{"formula": "GaAl3N4", "sg": "P-4m2", "case": "at 20 GPa", "xc": "PBEsol", "remark": "without LO-TO splitting", "highest optical phonon frequency at Γ [cm⁻¹]": 890}
{"formula": "tetragonal CsPbI₃", "sg": "I4/mcm, tetragonal", "case": "uniaxial strain ∥ [100]: +2.4%", "xc": "PBEsol", "electron band mass [m₀]": 0.17}
{"formula": "NbP", "sg": "I41md", "xc": "PBE", "E_f [eV/atom]": -1.05}
{"formula": "rhombohedral Zn₂HfSnO₆", "sg": "R3, rhombohedral", "xc": "SevenNet-0 (machine-learned potential)", "bulk modulus K [GPa]": 173}
{"formula": "orthorhombic Ag₇Cu₅Sn₃Sb", "sg": "Pmm2, orthorhombic", "case": "+3.38% shear deformation between [001] and [010]", "xc": "PBE", "mean nearest-neighbour distance [angstrom]": 2.806, "minimum distance from Ag to its nearest neighbors [angstrom]": 2.723, "maximum first-shell bond length around silver [angstrom]": 3.487}
{"formula": "cubic Mg₃ZnO₄", "sg": "Pm-3m, cubic", "xc": "PBE0", "calculated minimum direct band gap [eV]": 6.341}
{"formula": "monoclinic TaNb₂C₃", "sg": "Cm, monoclinic", "xc": "MS2", "electronic density of states near the Fermi level (within about 0.4 eV) [states/eV per atom]": 0.420}
{"formula": "orthorhombic CoAgSn₂", "sg": "Pmn2₁, orthorhombic", "xc": "PBEsol", "electronic density of states near the Fermi level (within about 0.2 eV) [states/eV per atom]": 0.440}